DD-RSH-CAM predicts that a Ru atom occupying a Ga lattice site in AlGa3P4 (P-43m) (ordered alloy) has a minimum Ru–P interatomic distance in charge state -2 of 2.33 angstrom and a displacement of Ru from the lattice site in charge state -2 of 0.01 angstrom.